Formula & Space group & System & Functional & Result \\
\hline
monoclinic ScAlGe & C2/m, No. 12 & - & DFT-PBEsol & volume 17.7 Å³ per atom \\
PdNiSb & F-43m & (110) surface, 8.3 Å film & HISS & theoretical band gap 0.00 eV \\
(110)-oriented tetragonal Y$_{5}$CuIn$_{4}$ surface & P4/mmm, No. 123 & 9.9 Å thick film & DFT-r2SCAN & mean distance to the nearest neighbour 3.117 Å; distance between the film's outermost nuclei 7.744 Å; shortest distance between two atoms 2.776 Å \\
Tl2MnBr2Cl4 & I4/mmm & - & DFT-HSE06 & net moment 0.33 μB per atom \\